First-principles data

crystal, space group, system, theory, result
(2 0 -1)-oriented monoclinic thallium copper hafnium selenide Tl2Cu2Hf3Se8 surface, No. 12, Tl termination above Se, r2SCAN+rVV10, outward displacement of the outermost Tl atoms relative to the slab centre -0.33 Å
tetragonal potassium μ-oxo-bis(pentachlororuthenate(IV)) (K4Ru2OCl10), No. 139, "(1 0 3) slab, half a layer of KO termination above 2 Cl", r2SCAN+rVV10, outward displacement of the outermost K atoms relative to the slab centre 0.00 Å; outward displacement of the outermost O atoms relative to the slab centre -0.03 Å
(1 0 3)-oriented tetragonal calcium gold silicide CaAu2Si2 surface, No. 139, Au termination above Si, DFT-r2SCAN, outward displacement of the outermost Au atoms relative to the slab centre -0.32 Å
(1 1 -1)-oriented monoclinic Ba3Y2Cu2PtO10 surface, No. 12, O termination above BaCu, DFT-r2SCAN, outward displacement of the outermost O atoms relative to the slab centre -0.06 Å
(2 0 -1)-oriented monoclinic vanadium telluride V2Te3 surface, No. 12, Te termination above Te and Te, r2SCAN+rVV10, outward displacement of the outermost Te atoms relative to the slab centre 0.01 Å
Sc6Se5S, C2/m, "(010) surface, ending in 2 Se over 2 Sc", DFT-r2SCAN, outward displacement of the outermost Se atoms relative to the slab centre 0.08 Å
KOH·4H2O, P21/c, "(11-1) surface, ending in O over KH3", r2SCAN+rVV10, outward displacement of the outermost O atoms relative to the slab centre -0.15 Å
(1 1 0)-oriented cubic Zn4B6O12Se surface, No. 217, half a layer of B termination above 2 O, DFT-r2SCAN, outward displacement of the outermost B atoms relative to the slab centre -0.09 Å
(1 1 2)-oriented tetragonal strontium manganese fluoride SrMnF4 surface, No. 88, F termination above 2 F, r2SCAN+U, outward displacement of the outermost F atoms relative to the slab centre -0.47 Å
(1 0 0)-oriented trirutile magnesium tantalate surface, -, 3 O termination above MgTa2, DFT-r2SCAN, outward displacement of the outermost O atoms relative to the slab centre 0.07 Å
tetragonal rubidium perrhenate (RbReO4), No. 88, "(0 0 1) slab, 2 O termination above RbRe", DFT-r2SCAN, outward displacement of the outermost O atoms relative to the slab centre -0.09 Å
BiScTeO6, P-31c, "(10-12) surface, ending in O over O and O", DFT-r2SCAN, outward displacement of the outermost O atoms relative to the slab centre -0.03 Å
rhombohedral strontium titanate (SrTiO3), No. 167, "(10-14) slab, O termination above SrTiO", DFT-r2SCAN, outward displacement of the outermost O atoms relative to the slab centre -0.28 Å
monoclinic titanium triselenide (TiSe3), No. 11, "(1 0 0) slab, Se termination above Ti", r2SCAN+rVV10, outward displacement of the outermost Se atoms relative to the slab centre 0.01 Å
CaAl2O4, P21/m, "(001) surface, ending in Ca over 2 O", DFT-r2SCAN, outward displacement of the outermost Ca atoms relative to the slab centre -0.23 Å
(1 0 1)-oriented tetragonal Th2N2Te surface, No. 139, Th termination above N, DFT-r2SCAN, outward displacement of the outermost Th atoms relative to the slab centre -0.20 Å